First-principles data

When zinkosite (ZnSO₄) is calculated with HSE06, the magnetic moment is 0.00 μB per atom. When Ti₂₉S₃₀ [Cm, no. 8] is calculated with PBEsol, the magnetic moment is 0.00 μB per atom. When V₉O₂₃ [Pmmn, no. 59] is calculated with r2SCAN+U (remark: the magnetic order is undecided), the magnetic moment is 0.03 μB per atom. When Lu₂WO₆ [P2/c, no. 13] is calculated with r2SCAN, the magnetic moment is 0.00 μB per atom. We ran r2SCAN on Cs₂TeCl₂F₄ [P1̄, no. 2] and found that its magnetic moment is 0.00 μB per atom. When Rb₅Mn₂O₈(O₂)₂ [P2₁/m, no. 11] is calculated with r2SCAN, the magnetic moment is 0.00 μB per atom. We ran r2SCAN on TlV₅S₁₀ [Cm, no. 8] (remark: the magnetic order is undecided) and found that its magnetic moment is 0.38 μB per atom. When BiGeTe3 [Cmc21] is calculated with optB86b-vdW, the magnetic moment is 0.00 μB per atom. When Ti₆NiPd [Pm3̄, no. 200] is calculated with PBEsol, the magnetic moment is 0.00 μB per atom. When Fe₃TiN₄ [R3̄m, no. 166] is calculated with OFR2, the magnetic moment is 0.00 μB per atom. When V48Ga15BC16 [Fmm2] is calculated with r2SCAN, the magnetic moment is 0.00 μB per atom. We ran r2SCAN+U on KLiNi₆Sb₂O₁₂ [C2/m, no. 12] (remark: the magnetic order is undecided) and found that its magnetic moment is 0.18 μB per atom. We ran r2SCAN+rVV10 on Lu₃Pd₄ [R3̄, no. 148] and found that its magnetic moment is 0.00 μB per atom. When RbLiAl₈V₂O₁₈ [P3̄m1, no. 164] is calculated with r2SCAN, the magnetic moment is 0.00 μB per atom. When Bi₆MoO₁₂ [R3̄, no. 148] is calculated with r2SCAN, the magnetic moment is 0.00 μB per atom. When MgSn(CO₃)₂ [R3̄, no. 148] is calculated with HSE06, the magnetic moment is 0.00 μB per atom. We ran r2SCAN on Fe₂GaB₂H [Cmmm, no. 65] and found that its magnetic moment is 0.00 μB per atom. When SbTe₅ [C2, no. 5] is calculated with r2SCAN+D4, the magnetic moment is 0.00 μB per atom. When Y₃Ga₃Al₂O₁₂ [Ia3̄d, no. 230] is calculated with r2SCAN, the magnetic moment is 0.00 μB per atom. When Zn₁₅PdHf₁₆O₄₈ [P1, no. 1] is calculated with HSE06, the magnetic moment is 0.00 μB per atom. When Nb₄Pb₂C₃ [R3̄m, no. 166] is calculated with r2SCAN, the magnetic moment is 0.00 μB per atom. We ran r2SCAN on Co₂Au₃Al₃ [P4/mmm, no. 123] (remark: the magnetic order is undecided) and found that its magnetic moment is 0.17 μB per atom. When CuTaO₃ [Pnma, no. 62] is calculated with r2SCAN, the magnetic moment is 0.00 μB per atom. We ran r2SCAN+rVV10 on Pb₂Sc₅Hf₂N₆ [P6₃/mmc, no. 194] and found that its magnetic moment is 0.00 μB per atom. When GdGe26Si26Bi [R3m] is calculated with r2SCAN, the magnetic moment is 0.00 μB per atom. We ran r2SCAN on Ti3N2 [R-3c] and found that its magnetic moment is 0.00 μB per atom. When Mo₂Sn₃₀Ge₁₅Si₁₅Bi₂ [P1, no. 1] is calculated with r2SCAN (remark: the magnetic order is undecided), the magnetic moment is 0.00 μB per atom. When Li₄RhH₄F [I4/m, no. 87] is calculated with r2SCAN+rVV10, the magnetic moment is 0.00 μB per atom. We ran r2SCAN on WPt₁₀Au₄ [C2/m, no. 12] and found that its magnetic moment is 0.00 μB per atom. When AgCdBeAlS₄ [I4̄, no. 82] is calculated with r2SCAN+rVV10, the magnetic moment is 0.00 μB per atom. When Co₃Si [P6₃/mmc, no. 194] is calculated with r2SCAN, the magnetic moment is 0.99 μB per atom. When Zr10ON10 [P1] is calculated with r2SCAN, the magnetic moment is 0.00 μB per atom.